HSE06 hybrid DFT gives P substituting for C (site 2 of 2) in Ti5C4N (R-3m) (1 in 16) a substitution energy of 1.55 eV.
r²SCAN+rVV10 predicts that substitutional Cd on the Al site (site 2 of 2) in ordered In0.25Ga0.25Al0.5P (I-4) (1-in-10 replacement) has a substitution energy of 2.14 eV.
r2SCAN meta-GGA predicts that substitutional Pb on the Sn site in Pd7Sn (Fm-3m) (1-in-4 replacement) has a substitution energy of 0.86 eV.
HSE06 hybrid DFT gives substitutional Bi on the Sn site in SrSn2 (P-3m1) (1-in-18 replacement) a substitution energy of 0.57 eV.
SG4 gives substitutional B on the N site in Zr5Ge3N (P6_3/mcm) (1-in-4 replacement) (remark: doubtful: it includes the strain energy of another functional's geometry) a substitution energy of 2.75 eV.
MACE-MPA-0 (machine-learned potential) gives Cl substituting for I (site 1 of 2) in Ba4PbSeI2 (P2/m) (1 in 8) a substitution energy of -0.60 eV.
r2SCAN meta-GGA gives substitutional W on the Nb site in NbAu2 (I4/mmm) (1-in-9 replacement) a substitution energy of 1.32 eV.
r2SCAN meta-GGA gives substitutional vanadium on the Ni site in B20 nickel monosilicide (1-in-16 replacement) a substitution energy of -0.74 eV.
r²SCAN+SOC predicts that substitutional Ga on the Ge site (next to 1 C) in ordered Ge2.5Si4.5C (Pmm2) (1-in-20 replacement) (remark: doubtful: it includes the strain energy of another functional's geometry) has a substitution energy of 0.20 eV.
HSE06 hybrid DFT predicts that substitutional Zr on the Ta site (site 3 of 3) in Ta3TiVC5 (R3m) (1-in-12 replacement) (remark: doubtful: the cells may differ in a second way, such as a distortion that only some of them made, so their differences needn't come from the stated change) has a substitution energy of -0.56 eV.
r2SCAN meta-GGA gives B substituting for Al in AlN (Fm-3m) (1 in 16) a substitution energy of 3.59 eV.
vdW-DF2 gives substitutional Pt on the Pd site in pyrite-type palladium pernitride (Pa-3) (1-in-16 replacement) (remark: doubtful) a substitution energy of 1.03 eV.